Nb5V2 (R-3m)
functional: r2SCAN
N(E) within ~0.2 eV of EF: 1.452 states/eV per atom

GaInTe (P3m1, no. 156)
functional: AM05
N(E) within ~0.2 eV of EF: 0.327 states/eV per atom
Fermi velocity averaged over the Fermi surface: 8.006 10⁵ m/s

CuNi7 (Fm-3m, no. 225)
functional: HSE06
N(E) within ~0.2 eV of EF: 0.289 states/eV per atom
spin polarization around the Fermi energy: -18.38 %
highest spin magnetic moment among all atomic sites: 1.114 μB

GaAg2Sr (R-3m, no. 166), under uniaxial strain of -0.8% in the [1-100] direction
functional: OFR2
N(E) within ~0.2 eV of EF: 0.488 states/eV per atom
Fermi velocity averaged over the Fermi surface: 6.874 10⁵ m/s

In2TaTi3 (P4/mmm, no. 123)
functional: SCAN+rVV10
N(E) within ~0.2 eV of EF: 0.634 states/eV per atom

GaNi2Y (P6_3/mmc, no. 194)
functional: LAK
N(E) within ~0.2 eV of EF: 0.570 states/eV per atom

GaMoHf (I4mm, no. 107)
functional: rSCAN
N(E) within ~0.2 eV of EF: 0.941 states/eV per atom
Fermi velocity averaged over the Fermi surface: 2.372 10⁵ m/s

Au2RhLu (P4/mmm, no. 123)
functional: HSE06
N(E) within ~0.2 eV of EF: 0.117 states/eV per atom
Voigt–Reuss–Hill shear modulus: 49.30 GPa
VRH Young's modulus: 133.0 GPa
elastic stiffness coefficient c11: 212.8 GPa
elastic stiffness coefficient c12: 114.6 GPa
elastic stiffness coefficient c13: 112.3 GPa

PtBaAs2 (P2/m, no. 10)
functional: HISS+SOC
N(E) within ~0.2 eV of EF: 0.076 states/eV per atom

Cu3Hg2S5 (R3m, no. 160)
functional: PBEsol
N(E) within ~0.2 eV of EF: 0.633 states/eV per atom

ZnRhIrTa (I-4m2, no. 119), under uniaxial strain of +0.75% in the [001] direction
functional: OFR2
N(E) within ~0.2 eV of EF: 0.303 states/eV per atom
Fermi velocity averaged over the Fermi surface: 7.040 10⁵ m/s
strain energy Es: 0.527 meV atom⁻¹
uniaxial stress (tension positive): 1.275 GPa

Al2C3 (C2/m, no. 12), using the Mg2C3 cell parameters
functional: LDA
N(E) within ~0.2 eV of EF: 0.313 states/eV per atom

SnCuHf (P6_3mc, no. 186), under uniaxial strain of -1% in the [1-100] direction
functional: r2SCAN
N(E) within ~0.2 eV of EF: 0.360 states/eV per atom
strain energy Es: 0.958 meV atom⁻¹
uniaxial stress (tension positive): -1.680 GPa

Zn2CuPd3 (P4/mmm, no. 123)
functional: PBEsol+SOC
N(E) within ~0.2 eV of EF: 0.287 states/eV per atom

ordered In0.5Al0.5Bi (R3m, no. 160)
functional: HSE06
N(E) within ~0.2 eV of EF: 0.029 states/eV per atom

Al2Cu2Pd2ZrHf (P-4m2, no. 115)
functional: TM
N(E) within ~0.2 eV of EF: 0.409 states/eV per atom